monoclinic Sc3Zn7Ga2 in C2/m, (100) slab, 8.5 Å thick; GGA-PBEsol; specific surface energy: 1.19 J/m²
orthorhombic In4GeS3 in Pmmn, (100) slab, 8.3 Å thick; LDA; N(E) within ~0.2 eV of EF: 0.495 states/eV per atom
monoclinic Co2PdAu6 in C2/m; HSE; average volume per atom: 16.4 Å^3/atom
LaPd4Sn6 in I-42m; GGA-PBEsol; lowest q = 0 optical phonon frequency ν_opt (minus sign if imaginary): 35.04 cm-1
Ca3Ni4In4, (001) film, about 8 Å thick (on the ordered crystal's own axes); SG4; N(E) within ~0.2 eV of EF: 0.759 states/eV per atom
YInBi2, (110) film, about 9 Å thick, with Lu for the outermost Y; GGA-PBEsol (remark: doubtful); N(E) within ~0.2 eV of EF: 0.501 states/eV per atom
rhombohedral In7PAs4Sb2 in R3m; r²SCAN; a: 4.388 Å; c-axis lattice parameter: 75.42 Å
Cs3RbAg2P2 in Pm, neutral Rb-on-Ag antisite, 32-atom cell, from the pure elements; BLYP (remark: doubtful: it includes the strain energy of another functional's geometry); defect formation enthalpy ΔHf: 2.03 eV
Rb2BaSn2Se4 in C2/m, (010) surface, 8.5 Å film; TASK; E_vac − E_VBM: 3.80 eV
K2CuO2, film with its surfaces parallel to the (110) planes, roughly 11 angstroms thick, using the ordered phase's crystallographic axes, outermost copper atoms replaced by nickel; HSE; largest local spin magnetic moment μ_spin: 1.463 μ_B
rhombohedral potassium hexafluoroosmate(V) in R-3, (11-20) slab, 3.8 Å thick; GGA-PBEsol; specific surface energy: 0.07 J/m²
MgCd2HgSe4 in I-42m, Ag substituting for Mg, 1 in 4; r²SCAN; energy of substitution: 3.33 eV
Pd2Au5Ag2, film with its surfaces parallel to the (001) planes, roughly 8 angstroms thick, using the ordered phase's crystallographic axes, outermost gold atoms replaced by mercury; GGA-PBEsol; E_vac − EF: 4.52 eV
rhombohedral Ta2WMoO11 in R3m; rVV10; computed band gap: 2.71 eV
ZnV2O6 in Amm2, neutral Zn interstitial, 36-atom cell; PBEsol+U; largest local spin magnetic moment μ_spin: 1.023 μ_B
Li2MnTeO6 in C2, (100) surface, 4.7 Å film; r²SCAN; E_vac − E_VBM: 5.70 eV